r²SCAN+rVV10 predicts that KSmTe<sub>2</sub> [R-3m, No. 166] (temperature: 300 K) has a κ<sub>L</sub> ∥ a (within one 100 nm grain) of 2.9 W/m-K, an intragranular κ<sub>lat</sub> along the b axis (grain size 100 nm) of 2.9 W/m-K and a single-grain lattice thermal conductivity κ<sub>l</sub> (c axis, 100 nm grain) of 1.4 W/m-K. r²SCAN+rVV10 predicts that ordered Ba<sub>2</sub>AuAs<sub>0.5</sub>P<sub>0.5</sub> [P2/m, No. 10] (temperature: 300 K) has a κ<sub>L</sub> ∥ a (within one 100 nm grain) of 0.98 W/m-K, an intragranular κ<sub>lat</sub> along the b axis (grain size 100 nm) of 1.2 W/m-K and a single-grain lattice thermal conductivity κ<sub>l</sub> (c axis, 100 nm grain) of 1.2 W/m-K. DFT-r2SCAN predicts that Sr<sub>2</sub>CuZnO<sub>2</sub>Se<sub>2</sub> [P3m1, No. 156] (temperature: 300 K) has a κ<sub>L</sub> ∥ a (within one 100 nm grain) of 3.6 W/m-K, an intragranular κ<sub>lat</sub> along the b axis (grain size 100 nm) of 3.6 W/m-K and a single-grain lattice thermal conductivity κ<sub>l</sub> (c axis, 100 nm grain) of 1.2 W/m-K. DFT-r2SCAN predicts that SbO(AsO<sub>4</sub>) [P2<sub>1</sub>2<sub>1</sub>2<sub>1</sub>, No. 19] (temperature: 600 K) has a κ<sub>L</sub> ∥ a (within one 100 nm grain) of 3.3 W/m-K, an intragranular κ<sub>lat</sub> along the b axis (grain size 100 nm) of 1.5 W/m-K and a single-grain lattice thermal conductivity κ<sub>l</sub> (c axis, 100 nm grain) of 1.9 W/m-K. r²SCAN+rVV10 predicts that Ba2MnSe3 [Pnma] (at 300 K) has a κ<sub>L</sub> ∥ a (within one 100 nm grain) of 1.2 W/m-K, an intragranular κ<sub>lat</sub> along the b axis (grain size 100 nm) of 2.1 W/m-K and a single-grain lattice thermal conductivity κ<sub>l</sub> (c axis, 100 nm grain) of 1.0 W/m-K. DFT-r2SCAN predicts that ZnTeO4 [C2/c] (at 300 K) has a κ<sub>L</sub> ∥ a (within one 100 nm grain) of 4.7 W/m-K, an intragranular κ<sub>lat</sub> along the b axis (grain size 100 nm) of 2.8 W/m-K and a single-grain lattice thermal conductivity κ<sub>l</sub> (c axis, 100 nm grain) of 6.1 W/m-K. DFT-r2SCAN predicts that Sr<sub>2</sub>Ca(BO<sub>3</sub>)<sub>2</sub> [C2/m, No. 12] (temperature: 600 K) has a κ<sub>L</sub> ∥ a (within one 100 nm grain) of 1.8 W/m-K, an intragranular κ<sub>lat</sub> along the b axis (grain size 100 nm) of 1.4 W/m-K and a single-grain lattice thermal conductivity κ<sub>l</sub> (c axis, 100 nm grain) of 1.4 W/m-K. r²SCAN+rVV10 predicts that ordered Cs<sub>0.5</sub>Rb<sub>0.5</sub>CaBi [P4mm, No. 99] (temperature: 600 K) has a κ<sub>L</sub> ∥ a (within one 100 nm grain) of 0.70 W/m-K, an intragranular κ<sub>lat</sub> along the b axis (grain size 100 nm) of 0.70 W/m-K and a single-grain lattice thermal conductivity κ<sub>l</sub> (c axis, 100 nm grain) of 0.28 W/m-K.